Simulation summary

[revPBE] Cu, +2% biaxial (001) strain at constant perpendicular cell length: N(E) within ~0.2 eV of EF = 0.301 states/eV per atom, average Fermi velocity = 10.89 10⁵ m/s
[PBEsol+SOC] AuCuV₂Te₄ [P6̄m2], under an applied pressure of 15 GPa: N(E) within ~0.2 eV of EF = 0.467 states/eV per atom
[DFT (PBEsol)] WTiO₄ [Cmmm], +3% strain along [001], no Poisson relaxation: N(E) within ~0.2 eV of EF = 0.654 states/eV per atom, E_strained − E_unstrained = 11.19 meV per atom, uniaxial stress σ (positive in tension) = 11.20 GPa
[DFT (PBEsol)] RuIrNiAl3 [P4mm]: N(E) within ~0.2 eV of EF = 0.282 states/eV per atom
[DFT (PBEsol)] HfSi₄C₃Ge₂ [I4̄m2]: N(E) within ~0.2 eV of EF = 0.281 states/eV per atom
[DFT (PBEsol)] ordered Hf₀.₅Ti₀.₅B [P2₁/m], under biaxial strain of +0.5% in the (001) plane: N(E) within ~0.2 eV of EF = 0.518 states/eV per atom
[SCAN] LaAg₂ [P6/mmm]: N(E) within ~0.2 eV of EF = 0.751 states/eV per atom, average Fermi velocity = 4.713 10⁵ m/s
[DFT-LDA] ZrTi5 [P-6m2], +1% uniaxial strain along [11-20]: N(E) within ~0.2 eV of EF = 1.045 states/eV per atom
[r2SCAN meta-GGA] TiSi [Cmmm], under biaxial strain of +1% in the (100) plane: N(E) within ~0.2 eV of EF = 0.532 states/eV per atom, E_strained − E_unstrained = 1.673 meV per atom, average in-plane stress (σxx + σyy)/2 (tensile > 0) = 2.037 GPa
[DFT-LDA] Hf₅C₂N₃ [I4/mmm]: N(E) within ~0.2 eV of EF = 0.237 states/eV per atom
[revTPSS] Fe₂PtNi [Pmmm], lattice fixed to that of Ru₂PtNi: N(E) within ~0.2 eV of EF = 0.669 states/eV per atom, average Fermi velocity = 4.264 10⁵ m/s, spin polarisation in the vicinity of the Fermi level = -51.73 %, largest single-site spin moment (m_max) = 2.914 μ_B
[vdW-DF2] Si₅C₃ [Pm], under an applied pressure of 12 GPa: N(E) within ~0.2 eV of EF = 0.225 states/eV per atom
[r2SCAN meta-GGA] Hf₂ZrCrC₄ [C2/m]: N(E) within ~0.2 eV of EF = 0.268 states/eV per atom, spin polarisation in the vicinity of the Fermi level = 54.74 %, largest single-site spin moment (m_max) = 2.323 μ_B
[DFT (PBEsol)] ordered Sn₀.₅Si₁.₅GeC [Pm], under +1.2% shear between [001] and [010] (remark: doubtful: the k-mesh, or the interpolation on it, may be too coarse): N(E) within ~0.2 eV of EF = 0.243 states/eV per atom
[r²SCAN+rVV10] NbMoN₂I₂ [P6̄m2]: N(E) within ~0.2 eV of EF = 0.642 states/eV per atom
[rev-vdW-DF2] VMoTe₄ [P6̄m2]: N(E) within ~0.2 eV of EF = 0.301 states/eV per atom, spin polarisation in the vicinity of the Fermi level = -25.00 %, largest single-site spin moment (m_max) = 0.858 μ_B